transition-state theory on rev-vdW-DF2//r²SCAN+rVV10 predicts that the reaction [C6H13S]* + Mo(CO)6 → [C6H13S]Mo(CO)5* + CO at a full inhibitor layer of hexanethiol (bound by HexSH → C6H13S* + ½ H2; 5.6 per nm²), less one molecule per cell, on clean TiN(100) (10 Pa gas pressure, 1.78 nm² cell) (remark: not checked against measurements; a higher saddle may lie on the way; from a constrained structure, not a true saddle; with estimated vibrations) has an activation energy of the reaction from the adsorbed state, from the local Arrhenius slope at 250 °C of 3.14 eV, a lg(k/s⁻¹) for the reaction starting from the adsorbed state, 250 °C of -19.7 and a log10 of the reactive sticking coefficient at 250 °C of -33.0.
transition-state theory on r²SCAN+rVV10 gives the reaction Hf(NMe2)4 → C8H23HfN4* + H* (by C-H scission; Hf(NMe2)4 = tetrakis(dimethylamido)hafnium) on Ru(0001), with a full layer of H in fcc hollows (1.01 nm² cell, gas at 10 Pa) (remark: this method missed its lab check on sticking probabilities; another reaction may be faster; from a constrained structure, not a true saddle; with estimated vibrations) an activation energy of the reaction from the adsorbed state, from the local Arrhenius slope at 250 °C of 1.11 eV, a lg(A/s⁻¹) for the forward reaction of the adsorbed reactant, T = 250 °C of 13.9, a lg(k/s⁻¹) for the reaction starting from the adsorbed state, 250 °C of 3.2, a log10 of the reverse rate constant in s⁻¹ at 250 °C of 11.7 and a log10 of the reactive sticking coefficient at 250 °C of -6.7.
transition-state theory on rev-vdW-DF2//r²SCAN+rVV10 predicts that the reaction Ru(Et-chd)* + H2 → Ru(H2)* + Et-chd (with the co-reactant's H-H bond parted) on amorphous Ta2O5 with 4.7 OH per nm², carrying the product of Ru(PhEt)(Et-chd) → RuC8H12* + C8H10* (and then C8H10 leaves to the gas) (10 Pa gas pressure, 1.27 nm² cell) (remark: not checked against measurements; a barrierless path may exist; a higher saddle may lie on the way; a lower path may exist; includes a rearrangement of the surface; one patch of a glass that a learned potential made; the precursor's own reaction is doubtful; the slab has a lower form) has an activation energy of the reaction from the adsorbed state, from the local Arrhenius slope at 250 °C of 1.45 eV and a lg(k/s⁻¹) for the reaction starting from the adsorbed state, 250 °C of -0.7.
transition-state theory on r²SCAN+rVV10 predicts that the reaction Ru(acac)(CO)2* + H2 → RuH(CO)2* + Hacac on amorphous MoO3 with 4.1 OH per nm² (a model of molybdenum's native oxide), carrying the product of O-H* + Ru(acac)2(CO)2 → O-Ru(acac)(CO)2* + Hacac (10 Pa gas pressure, 1.46 nm² cell) (remark: not checked against measurements; a lower path may exist; one patch of a glass that a learned potential made; the precursor's own reaction is doubtful) has an activation energy of the reaction from the adsorbed state, from the local Arrhenius slope at 250 °C of 1.88 eV, a lg(A/s⁻¹) for the forward reaction of the adsorbed reactant, T = 250 °C of 11.8, a lg(k/s⁻¹) for the reaction starting from the adsorbed state, 250 °C of -6.4, a log10 of the reverse rate constant in s⁻¹ at 250 °C of -5.6 and a log10 of the reactive sticking coefficient at 250 °C of -19.3.
transition-state theory on HSE06-D3(BJ)//r²SCAN+rVV10 predicts that the reaction O-H* + Ru(tmm)(CO)3 → O-Ru(CO)3(tmm·H)* (Ru(tmm)(CO)3 = tricarbonyl(trimethylenemethane)ruthenium) at a full inhibitor layer of (dimethylamino)trimethylsilane (bound by SiMe3(NMe2) + H* → SiC3H9* + C2H7N; 2.5 per nm²) on low-cristobalite SiO2(101) carrying 4.9 single (non-geminal) silanols per nm² (10 Pa gas pressure, 1.63 nm² cell) (remark: not checked against measurements; from a constrained structure, not a true saddle; with estimated vibrations) has an activation energy of the reaction from the adsorbed state, from the local Arrhenius slope at 250 °C of 2.32 eV, a lg(k/s⁻¹) for the reaction starting from the adsorbed state, 250 °C of -9.9, a log10 of the reverse rate constant in s⁻¹ at 250 °C of 5.0 and a log10(r_fwd / s⁻¹) per site at 250 °C, reverse reaction neglected of -19.5.
transition-state theory on optB88-vdW//r²SCAN+rVV10 predicts that the reaction O-H* + Si3H8 → O-SiH(SiH3)2* + H2 on amorphous HfO2 surface with an OH density of 6.7 nm⁻² (10 Pa gas pressure, 1.19 nm² cell) (remark: r2SCAN+rVV10 missed its lab check on sticking probabilities; one patch of a glass that a learned potential made) has an activation energy of the reaction from the adsorbed state, from the local Arrhenius slope at 250 °C of 0.99 eV, a lg(k/s⁻¹) for the reaction starting from the adsorbed state, 250 °C of 1.5, a log10 of the reverse rate constant in s⁻¹ at 250 °C of -5.7 and a log10 of the reactive sticking coefficient at 250 °C of -8.1.
transition-state theory on optB88-vdW//r²SCAN+rVV10 predicts that the reaction WF6 → WF5* + F* at a full inhibitor layer of butanethiol (bound by BuSH → C4H9S* + ½ H2; 6.1 per nm²), less one molecule per cell, on bare (110) face of tungsten (10 Pa gas pressure, 1.48 nm² cell) (remark: not checked against measurements; a lower path may exist; from a constrained structure, not a true saddle; the inhibitors move aside, over an unknown barrier; the reference layer relaxed to a lower form; the top may be a constrained point on the way into the layer; with estimated vibrations) has an activation energy of the reaction from the adsorbed state, from the local Arrhenius slope at 400 °C of 1.05 eV, a lg(k/s⁻¹) for the reaction starting from the adsorbed state, 400 °C of 6.6, a log10 of the reverse rate constant in s⁻¹ at 400 °C of 2.2 and a log10(r_fwd / s⁻¹) per site at 400 °C, reverse reaction neglected of 4.1.
transition-state theory on optB88-vdW//r²SCAN+rVV10 gives the reaction Ru(EtCp)2 → C14H17Ru* + H* (by C-H scission; Ru(EtCp)2 = bis(ethylcyclopentadienyl)ruthenium) at a full inhibitor layer of butanethiol (bound by BuSH → C4H9S* + ½ H2; 5.9 per nm²) on bare (100) face of copper (10 Pa gas pressure, 1.01 nm² cell) (remark: not checked against measurements; a surface atom is drawn up, over an unknown barrier; crowded by its periodic images; from a constrained structure, not a true saddle; its electronic state is in doubt; with estimated vibrations) an activation energy of the reaction from the adsorbed state, from the local Arrhenius slope at 250 °C of 4.11 eV and a lg(k/s⁻¹) for the reaction starting from the adsorbed state, 250 °C of -25.9.
transition-state theory on optB88-vdW//r²SCAN+rVV10 gives the reaction [C4H9S]* + CoCp2 → C5H5* + [C4H9S]Co(C5H5) (CoCp2 = bis(cyclopentadienyl)cobalt) at a full inhibitor layer of butanethiol (bound by BuSH → C4H9S* + ½ H2; 6.1 per nm²) on bare (0001) face of cobalt (10 Pa gas pressure, 1.47 nm² cell) (remark: not checked against measurements; a structure isn't fully relaxed; an inhibitor lifts off the surface, over an unknown barrier; from a constrained structure, not a true saddle; its electronic state is in doubt; with estimated vibrations) an activation energy of the reaction from the adsorbed state, from the local Arrhenius slope at 250 °C of 4.70 eV and a lg(k/s⁻¹) for the reaction starting from the adsorbed state, 250 °C of -34.1.
transition-state theory on r²SCAN+rVV10 predicts that the reaction acetone → acetone* (bound by its C and its O, with one of the surface's OH pulled off it and onto the C in the product's settled form) on amorphous Al2O3 surface with an OH density of 7.2 nm⁻² (10 Pa gas pressure, 1.11 nm² cell) (remark: this method missed its lab check on sticking probabilities; a lower path may exist; includes a surface proton's move; one patch of a glass that a learned potential made; the slab has a lower form) has an activation energy of the reaction from the adsorbed state, from the local Arrhenius slope at 250 °C of 1.08 eV, a lg(A/s⁻¹) for the forward reaction of the adsorbed reactant, T = 250 °C of 12.0, a lg(k/s⁻¹) for the reaction starting from the adsorbed state, 250 °C of 1.6 and a log10(r_fwd / s⁻¹) per site at 250 °C, reverse reaction neglected of -1.7.
transition-state theory on HSE06-D3(BJ)//r²SCAN+rVV10 predicts that the reaction Si-H* + RuCp2 → Si-Ru(C5H5)* + CpH (RuCp2 = bis(cyclopentadienyl)ruthenium) on Si(110) slab with one H adsorbed on each Si atom of the top layer (10 Pa gas pressure, 1.25 nm² cell) (remark: r2SCAN+rVV10 missed its lab check on sticking probabilities) has an activation energy of the reaction from the adsorbed state, from the local Arrhenius slope at 250 °C of 2.47 eV, a lg(k/s⁻¹) for the reaction starting from the adsorbed state, 250 °C of -10.6, a log10 of the reverse rate constant in s⁻¹ at 250 °C of 10.3 and a log10 of the reactive sticking coefficient at 250 °C of -22.6.
transition-state theory on optB88-vdW//r²SCAN+rVV10 predicts that the reaction MoCl5 → MoCl4* + Cl* at a full inhibitor layer of (dimethylamino)trimethylsilane (bound by SiMe3(NMe2) → SiC5H14N* + H*; 2.7 per nm²) on clean CoSi2(111) whose top three atomic planes are Si, Co and Si, in that order (10 Pa gas pressure, 1.10 nm² cell) (remark: not checked against measurements; from a constrained structure, not a true saddle; includes a rearrangement of the surface; other bonds change too; the adsorbed precursor is ionized, so this holds only at about one per cell; the inhibitors move aside, over an unknown barrier; the top may be a constrained point on the way into the layer; with estimated vibrations) has an activation energy of the reaction from the adsorbed state, from the local Arrhenius slope at 400 °C of 0.66 eV, a lg(k/s⁻¹) for the reaction starting from the adsorbed state, 400 °C of 6.7 and a log10(r_fwd / s⁻¹) per site at 400 °C, reverse reaction neglected of 2.3.